{"formula": "Mg4RuIrSi2", "sg": "P-6m2", "xc": "r2SCAN meta-GGA", "bulk elastic modulus [GPa]": 106}
{"formula": "MnPd4Cu4", "sg": "I4/mmm", "xc": "r2SCAN meta-GGA", "bulk elastic modulus [GPa]": 164}
{"formula": "Ag4ZnAl7", "sg": "P-3m1", "xc": "r2SCAN meta-GGA", "bulk elastic modulus [GPa]": 98}
{"formula": "Ag2NiF8", "sg": "P21/c", "xc": "r2SCAN+U", "bulk elastic modulus [GPa]": 37}